Computed values

Q: What does r2SCAN give for the beryllium mercury cadmium sulfide BeHgCdS₃ in Imm2, No. 44 (on the lattice of BeHgZnS3)?
A: The absorption edge at α = 10 μm⁻¹ is 2.919 eV, the R(589 nm) is 21.89 %, the index of refraction n for 589 nm light is 2.751, the k at 589 nm is 0.131, the index of refraction n for 193 nm light is 2.562 and the k at 193 nm is 1.217.

Q: What does rev-vdW-DF2 give for lutetium sulfide (Lu₂S₃) in Pnma, No. 62?
A: The absorption edge at α = 10 μm⁻¹ is 2.185 eV, the R(589 nm) is 29.84 %, the index of refraction n for 589 nm light is 3.345, the index of refraction n for 193 nm light is 2.274 and the k at 193 nm is 2.356.

Q: What does PBEsol give for Ca2MgMoO6 in P-1 (on the lattice of Sr2MgMoO6)?
A: The absorption edge at α = 10 μm⁻¹ is 2.777 eV, the R(589 nm) is 19.89 %, the index of refraction n for 589 nm light is 2.610, the k at 589 nm is 0.000, the index of refraction n for 193 nm light is 2.542 and the k at 193 nm is 0.201.

Q: What does DSH give for Li₈TeSe₃O₁₆ in P2, No. 3?
A: The absorption edge at α = 10 μm⁻¹ is 6.714 eV, the R(589 nm) is 7.012 %, the index of refraction n for 589 nm light is 1.720, the k at 589 nm is 0.000, the index of refraction n for 193 nm light is 2.077 and the k at 193 nm is 0.020.

Q: What does r2SCAN give for TiSeS₄ in P2/m, No. 10 (-3.6% biaxial strain in the (100) plane)?
A: The absorption edge at α = 10 μm⁻¹ is 1.127 eV, the R(589 nm) is 34.48 %, the index of refraction n for 589 nm light is 2.777, the k at 589 nm is 1.639, the index of refraction n for 193 nm light is 1.030 and the k at 193 nm is 2.200.

Task: estimate the HSE06+D3(BJ) result for SeO2 in P42/mbc (-1.2% uniaxial strain along [100]).
Answer: absorption edge at α = 10 μm⁻¹ 5.438 eV, R(589 nm) 11.37 %, index of refraction n for 589 nm light 2.018, k at 589 nm 0.000, index of refraction n for 193 nm light 2.773 and k at 193 nm 1.176
In the lab, unstrained SeO2 (P42/mbc) shows a refractive index of 1.76 (at 589 nm).

Task: estimate the r2SCAN result for Mg₃SrGe₈O₂₀ in Pm, No. 6.
Answer: absorption edge at α = 10 μm⁻¹ 4.947 eV, R(589 nm) 9.848 %, index of refraction n for 589 nm light 1.915, k at 589 nm 0.000, index of refraction n for 193 nm light 2.109 and k at 193 nm 0.376

Q: What does HSE06 give for the cesium silver rhodium fluoride Cs₂AgRhF₆ in Fm3̄m, No. 225?
A: The absorption edge at α = 10 μm⁻¹ is 4.932 eV, the R(589 nm) is 5.814 %, the index of refraction n for 589 nm light is 1.635, the k at 589 nm is 0.000, the index of refraction n for 193 nm light is 1.529 and the k at 193 nm is 0.048.